freestanding Hf0.5Zr0.5O2 membrane with (010) faces and 6 cation layers, derived from the monoclinic P21/c polymorph, alternating Hf and Zr planes, 2×1 supercell, clean surfaces by PBEsol on r²SCAN+rVV10 geometries (remark: not checked against measurements) => γ_surf (mean of both faces) 1.40 J/m^2, relative energy ΔE referenced to monoclinic P21/c bulk 385.7 meV per cation, abs(E_vac(top face) − E_vac(bottom face)) 0.02 eV
a free-standing (011) film of 8 cation layers cut from monoclinic (P21/c) HfO2, with 3 × (O added as a peroxide) on each face per 37 Å² cell by r²SCAN+rVV10 (remark: not checked against measurements) => γ_surf (mean of both faces, relative to the crystal and free O2 at 0 K) 2.63 J/m^2, formation energy relative to monoclinic P21/c bulk and gas-phase O2 at 0 K 763.8 meV per cation, reaction energy per O added to the bare film as a peroxide from O2 (negative if favourable) 0.499 eV, abs(E_vac(top face) − E_vac(bottom face)) 1.24 eV, ionization potential change ΔI compared with the bare slab (bulk valence band top to vacuum level, both faces averaged) 2.00 eV